| formula | space group | case | functional | remark | result |
|---|---|---|---|---|---|
| As2LuMg2 | P-3m1, no. 164 | - | r²SCAN | - | DOS within ~0.2 eV of EF 0.301 states/eV per atom; Voigt–Reuss–Hill shear modulus 39.96 GPa; E_VRH 101.3 GPa; single-crystal elastic constant C11 114.8 GPa; single-crystal elastic constant C12 53.69 GPa; single-crystal elastic constant C13 49.10 GPa |
| CdHgMg2Se4 | Pm, no. 6 | +1% biaxial strain in the (100) plane | PBEsol | doubtful | average high-frequency dielectric constant 6.504; polarization-averaged long-wavelength refractive index 2.550 |
| AlO6Sn2Ta | R-3, no. 148 | - | PBEsol | - | ρ 7.612 g/cc; mean NN distance 2.060 Å; cell length a 5.523 Å; length of lattice vector c 13.41 Å; Sn-site bond length averaged over the 12 nearest neighbours 2.759 Å |
| Na6OS2 | P-3m1, no. 164 | - | r²SCAN | without LO-TO splitting | maximum zone-center phonon frequency (no LO-TO splitting) 414 1/cm |
| Au3GeLa4 | Pmm2, no. 25 | - | r²SCAN | - | DOS within ~0.4 eV of EF 0.850 states/eV per atom |
| AuSn2 | R-3m | - | r²SCAN | - | DOS within ~0.2 eV of EF 0.482 states/eV per atom; avg. Fermi velocity vF 9.821 10⁵ m/s |
| AgInMg2Te4 | I-42m, no. 121 | - | DD-r²SCANH | - | theoretical band-gap energy 2.4 eV |
| LaP2Zn2 | I4/mmm, no. 139 | - | PET-OMat-S (machine-learned potential) | - | single-crystal elastic constant C44 22.35 GPa; Poisson's ratio (Voigt–Reuss–Hill average) 0.313; longitudinal wave velocity of the polycrystalline aggregate 4.615 km s⁻¹; transverse sound velocity vt of the polycrystalline aggregate 2.408 km s⁻¹; Debye temperature ΘD from the average sound velocity 301.1 K |
| CdMg2Pd9 | P-3m1, no. 164 | - | MS-B86bl | - | DOS within ~0.4 eV of EF 0.835 states/eV per atom |
| Mo3Ta2W | Cmmm, no. 65 | - | HSE06 | - | formation enthalpy -0.2 eV/atom |
| Ge2S3SbScSe2 | Cm, no. 8 | - | RPA@r²SCAN | - | formation enthalpy -0.7 eV/atom |
| I2KTl | R3m, no. 160 | - | PET-MAD-S 1.6 (machine-learned potential) | without LO-TO splitting | maximum zone-center phonon frequency (no LO-TO splitting) 111 1/cm |